Simulation summary

Task: estimate the r²SCAN+rVV10 result for the short-circuited Au/PbZr₀.₅Ti₀.₅O₃/Au heterostructure (tetragonal P4mm film, all layers (001)-oriented) (16 cation planes thick, ending in (Zr,Ti)O2 below and PbO above, ordered alloy, fcc Au strained to fit the film, abrupt single-domain model, polarized away from the top interface, planes counted from the interface that the polarization points away from) (remark: not checked against measurements).
Answer: avg. cation Bader charge, cation plane no. 13 1.40 e, avg. cation Bader charge, cation plane no. 14 2.47 e, avg. cation Bader charge, cation plane no. 15 1.41 e and avg. cation Bader charge, cation plane no. 16 2.38 e

Task: estimate the r²SCAN+rVV10 result for the short-circuited Pt/BaTiO₃/Pt heterostructure (tetragonal P4mm film, all layers (001)-oriented) (17 cation planes thick, ending in BaO, fcc Pt strained to fit the film, abrupt single-domain model, with Ca in place of all the outermost cations at its top interface, polarized away from the top interface, reached by spontaneous reversal from the opposite polarity, planes counted from the interface that the polarization points away from) (remark: not checked against measurements).
Answer: avg. cation Bader charge, cation plane no. 13 1.56 e, avg. cation Bader charge, cation plane no. 14 2.28 e, avg. cation Bader charge, cation plane no. 15 1.57 e, avg. cation Bader charge, cation plane no. 16 2.27 e and avg. cation Bader charge, cation plane no. 17 1.54 e